Simulation summary

At the r²SCANh level, AlB (P6₃/mmc) shows a ΔHf of 0.0 eV/atom. At the r2SCAN level, Sr₃RhSi (Amm2) shows a ΔHf of -0.4 eV/atom. At the r²SCAN+D4 level, Li₃Ge₄Cl₁₁ (C2) shows a ΔHf of -1.3 eV/atom. According to r2SCAN, BaZnPb₃ (Pm-3m) has a ΔHf of -0.2 eV/atom. According to r²SCAN+rVV10, SmAuBi₂ (P4/nmm) has a ΔHf of -0.6 eV/atom. According to r2SCAN, MgRhIr₂ (Imm2) has a ΔHf of -0.3 eV/atom. According to r²SCAN+rVV10, KCeNiAcO6 (F-43m) has a ΔHf of -2.6 eV/atom. According to rev-vdW-DF2, In2Si2Te3Se3 (R3) has a ΔHf of -0.3 eV/atom. According to r²SCAN+rVV10, Ba2AsCl (R-3m) has a ΔHf of -2.0 eV/atom. According to r2SCAN, KTlSe (Pnma) has a ΔHf of -0.9 eV/atom. At the r2SCAN level, NaLiS (P4/nmm) shows a ΔHf of -1.4 eV/atom. According to rev-vdW-DF2, ThSbTe (P4/nmm) has a ΔHf of -1.1 eV/atom. At the HSE06 level, cubic LiZnSb shows a ΔHf of -0.5 eV/atom. At the r²SCAN+rVV10 level, Bi₂CI₂ (P-3m1) shows a ΔHf of 0.5 eV/atom. According to r2SCAN, HfCrSi (Pnma) has a ΔHf of -0.6 eV/atom. At the r2SCAN level, Co₂Ni₃B₄ (Immm) shows a ΔHf of -0.2 eV/atom. According to r2SCAN, ZrGe₂ (Cmcm) has a ΔHf of -0.6 eV/atom. At the optB86b-vdW level, Ca4Bi2Te3I2 (P-3m1) shows a ΔHf of -1.4 eV/atom. At the r2SCAN level, CsCd₂Sb₂ (I4/mmm) shows a ΔHf of -0.4 eV/atom. At the PBE level, Y₇Sc₃Ge₆ (P-62m) shows a ΔHf of -0.8 eV/atom. At the r2SCAN level, TiAu3 (Pmmn) shows a ΔHf of -0.4 eV/atom. At the r2SCAN level, Ca2Zr2S5 (P-3m1) shows a ΔHf of -2.0 eV/atom. At the r2SCAN level, Na₂PdH₂ (I4/mmm) shows a ΔHf of -0.3 eV/atom. At the r2SCAN level, Mg₂HfRu₂ (I4/mmm) shows a ΔHf of -0.3 eV/atom. According to r2SCAN, NaSi2BO6 (P43) has a ΔHf of -2.8 eV/atom. According to HSE06, Ca₄Cu₃In₂P₅ (P-6m2) has a ΔHf of -0.9 eV/atom. According to r²SCAN+rVV10, PdBi₂ (I4/mcm) has a ΔHf of -0.2 eV/atom. According to r2SCAN, YRhP (P6₃/mmc) has a ΔHf of -1.4 eV/atom. At the r2SCAN level, Tl₂SeS₂ (Imm2) shows a ΔHf of -0.2 eV/atom. At the r2SCAN level, MoGeSi (P4/nmm) shows a ΔHf of -0.3 eV/atom. According to r²SCAN+rVV10, Na₂Pd₃S₄ (Fmmm) has a ΔHf of -0.7 eV/atom. According to PBEsol, LuCuSi (P6₃mc) has a ΔHf of -0.7 eV/atom.